Simulation summary

Within HSE06 hybrid DFT, Pt4Ni3Sn (No. 139) (spin-restricted) is found to have a calculated bandgap energy of 0.00 eV. Within r2SCAN meta-GGA, Zr5WZn2 (No. 139) (under biaxial strain of -3% in the (110) plane) is found to have a calculated bandgap energy of 0.00 eV. Within DD-RSH-CAM, SeO3 (P-421c) (at 2 GPa) is found to have a calculated bandgap energy of 6.39 eV. C17H15NO4 (No. 1) was studied in DD-RSH-CAM, where its calculated bandgap energy equals 5.29 eV. γ-MnS (P63mc) (at 3 GPa) was studied in HSE06 hybrid DFT (remark: not the ground state; doubtful), where its calculated bandgap energy equals 1.44 eV. Within HLE16, C14H14N4O6 (No. 2) (under uniaxial strain of -1.5% in the [100] direction) is found to have a calculated bandgap energy of 2.05 eV. Hf3Ga2 (No. 127) (under biaxial strain of +3% in the (001) plane) was studied in r2SCAN meta-GGA, where its calculated bandgap energy equals 0.00 eV. MgZn6S6Se (No. 160) (under biaxial strain of +1% in the (0001) plane) was studied in r2SCAN meta-GGA, where its calculated bandgap energy equals 2.19 eV.